Calculated properties

Task: estimate the r²SCAN on HSE06 geometries result for the complex formed by Si-site Sc and a C vacancy in 4H-silicon carbide (4H polytype, charge -2, spin 1/2, on the hexagonal site of C and the quasi-cubic site of Si, about Cs symmetry, nucleus: Si with 4 C at 1.87 to 1.89 Å, 5.83 Å from the atom with the most spin, mean of 2 alike).
Answer: Voronoi spin population of the atom 0.003 electrons